First-principles data

crystal, symmetry, method, ΔH_mix relative to Sr3Ti2O7 (I4/mmm) and Ba3Ti2O7 (I4/mmm) [meV/atom]
Ba5SrTi4O14, "Amm2, No. 38", HSE06, 5.782